B3LYP-D4/C-PCM with no outer waters predicts that [Hf(NCS)(OH)3(H2O)2] dissolved in water (distorted octahedral, singlet, ligand bound by 1 N; ligand, in any protonation state: thiocyanate) has a Hf–N(ligand) bond length of 2.219 angstrom, a length of the shortest Hf–OH bond of 1.994 angstrom, a maximum Hf–OH bond distance of 2.011 angstrom and a d(Hf–OH2) of 2.331 angstrom.